Calculated properties

Task: estimate the PBEsol result for Zr₂TaCo₃ (space group Cm, no. 8).
Answer: formation energy from the elements -0.2 eV atom⁻¹

Q: What does SevenNet-l3i5 (machine-learned potential) give for GaAlN2 (space group Cm) (Cm order with 44% unlike pairs)?
A: The volume is 11 Å³/atom.

Q: What does rev-vdW-DF2 give for beta-PtI2 (space group P21/c) (+3% shear strain between [100] and [010])?
A: The strain energy Es is 1.654 meV per atom and the shear stress τ is 0.553 GPa.

Task: estimate the HSE06@PBE result for ordered Cd₀.₅Mg₀.₅Te (space group P3m1, no. 156) (-0.8% equibiaxial strain in (0001)).
Answer: calculated band gap Eg 2.1 eV

Task: estimate the EAM (force field) result for NiFe (space group P6̄m2, no. 187) (under uniaxial strain of -2.4% in the [11̄00] direction).
Answer: strain energy Es 1.776 meV per atom and uniaxial stress σ (positive in tension) -1.699 GPa

Q: What does PBE give for HfTaSi (space group Amm2, no. 38) (under uniaxial strain of +1.5% in the [010] direction)?
A: The mean density of states in a window of roughly ±0.2 eV centred on EF is 0.725 states/eV per atom, the strain energy Es is 1.151 meV per atom and the uniaxial stress σ (positive in tension) is 1.394 GPa.

Q: What does PBE give for MnZn₃ (space group P4/mmm, no. 123) (+0.8% equibiaxial strain in (001))?
A: The calculated band gap Eg is 0.0 eV.

Q: What does r2SCAN+D3(BJ) give for HgCl (space group I4/mmm)?
A: The CBM effective mass is 0.59 m_e.

Task: estimate the PBEsol result for CoPtNi (space group P3m1) (+0.75% uniaxial strain along [11-20]).
Answer: calculated band gap Eg 0.0 eV

Q: What does HSE06 give for InBNP (space group P3m1)?
A: The calculated lowest direct band-gap energy E_dir is 0.623 eV.

Task: estimate the PBEsol result for Cd4HgTe5 (space group Imm2) (+1% uniaxial strain along [100]).
Answer: volume 34 Å³/atom

Task: estimate the LDA result for a two-dimensional (2D) nanosheet of lead monoxide (PbO) (biaxial in-plane strain ε = +1.5%).
Answer: E_vac − E_CBM 2.4 eV

Task: estimate the SevenNet-0 (machine-learned potential) result for Au₃Cu₅Sn₈ (space group P3̄m1, no. 164).
Answer: elastic stiffness coefficient c44 21.47 GPa, isotropic Poisson ratio (VRH) 0.406, isotropic aggregate VP 3.225 km s⁻¹, transverse acoustic velocity vT in polycrystalline form 1.284 km s⁻¹ and Debye temperature ΘD from the average sound velocity 157.4 K

Task: estimate the rev-vdW-DF2 result for SnGe3SSe3 (space group Pm).
Answer: volume 24 Å³/atom

Q: What does rVV10 give for Ge2SSe (space group Amm2) (remark: doubtful)?
A: The mh* (harmonic average over directions) is 0.172 m_e.

Task: estimate the PBE result for DyPtBi (space group F4̄3m, no. 216) (-2.25% biaxial strain in (001), no Poisson relaxation).
Answer: average in-plane stress (σxx + σyy)/2 (tensile > 0) -4.743 GPa